First-principles data

According to DFT (r2SCAN), the (11-21) surface of YRhSn [P-62m] (ending in RhSn over Y and, on the other side, ending in 2 Rh over 2 Y) has a surface energy γ̄ (mean of top and bottom surfaces) of 1.20 J/m² and a directionally averaged mean tensile surface stress f of 1.6 N/m. At the DFT (r2SCAN) level, the (11-20) hexagonal In<sub>3</sub>AgRh<sub>2</sub>Y<sub>3</sub> surface [P-62m] (top layer 2 Y, then In and, on the other side, top layer Y, then Rh<sub>2</sub>Ag) shows a surface energy γ̄ (mean of top and bottom surfaces) of 1.27 J/m² and a directionally averaged mean tensile surface stress f of 0.5 N/m. At the DFT (r2SCAN) level, the (001) monoclinic ordered AuIn<sub>0.5</sub>Ga<sub>0.5</sub> surface [P2<sub>1</sub>/m] (top layer half a layer of Ga, then Au and, on the other side, top layer half a layer of Ga, then In) shows a surface energy γ̄ (mean of top and bottom surfaces) of 0.79 J/m² and a directionally averaged mean tensile surface stress f of 0.8 N/m. According to DFT (r2SCAN), the (021) orthorhombic Ir<sub>3</sub>Ba<sub>4</sub>O<sub>10</sub> surface [Cmce] (top layer BaO, then Ir and, on the other side, top layer Ba, then O) has a surface energy γ̄ (mean of top and bottom surfaces) of 1.02 J/m² and a directionally averaged mean tensile surface stress f of 0.5 N/m. According to DFT (r2SCAN), the (031) orthorhombic Sc<sub>3</sub>Si<sub>5</sub> surface [Fdd2] (top layer Si, then 2 Si and, on the other side, top layer 2 Si, then 3 Sc) has a surface energy γ̄ (mean of top and bottom surfaces) of 1.14 J/m² and a directionally averaged mean tensile surface stress f of 1.1 N/m. At the r2SCAN+rVV10 level, the (10-1) surface of HgAs2 [C2/m] (ending in Hg over As and, on the other side, ending in As over As) shows a surface energy γ̄ (mean of top and bottom surfaces) of 0.50 J/m² and a directionally averaged mean tensile surface stress f of -0.2 N/m. According to DFT (r2SCAN), the (100) orthorhombic Zn<sub>4</sub>RhNiLa<sub>2</sub> surface [Amm2] (top layer Zn, then LaNi and, on the other side, top layer Zn, then LaRh) has a surface energy γ̄ (mean of top and bottom surfaces) of 1.18 J/m² and a directionally averaged mean tensile surface stress f of 0.7 N/m. According to DFT (r2SCAN), the (100) tetragonal InTiZr<sub>2</sub>N surface [P4/mmm] (top layer ZrIn, then ZrTiN and, on the other side, top layer ZrTiN, then ZrIn) has a surface energy γ̄ (mean of top and bottom surfaces) of 1.66 J/m² and a directionally averaged mean tensile surface stress f of 2.6 N/m. At the DFT (r2SCAN) level, the (10-11) WC-type ruthenium monoboride surface (top layer B, then Ru and, on the other side, top layer Ru, then B) shows a surface energy γ̄ (mean of top and bottom surfaces) of 3.05 J/m² and a directionally averaged mean tensile surface stress f of 2.5 N/m. According to r2SCAN+U, the (01-12) rhombohedral CoAgF<sub>3</sub> surface [R-3c] (top layer AgF, then F and, on the other side, top layer F, then Co) has a surface energy γ̄ (mean of top and bottom surfaces) of 0.58 J/m² and a directionally averaged mean tensile surface stress f of 0.6 N/m. According to DFT (r2SCAN), the (101) tetragonal Mn<sub>2</sub>La<sub>2</sub>O<sub>3</sub>Se<sub>2</sub> surface [I4/mmm] (top layer La, then O and, on the other side, top layer MnO, then La) has a surface energy γ̄ (mean of top and bottom surfaces) of 0.90 J/m² and a directionally averaged mean tensile surface stress f of 1.2 N/m. According to DFT (r2SCAN), the (001) surface of Ti2GeSi3 [C2221] (ending in TiSi2 over TiGeSi and, on the other side, ending in TiGeSi over TiSi2) has a surface energy γ̄ (mean of top and bottom surfaces) of 1.93 J/m² and a directionally averaged mean tensile surface stress f of 2.8 N/m.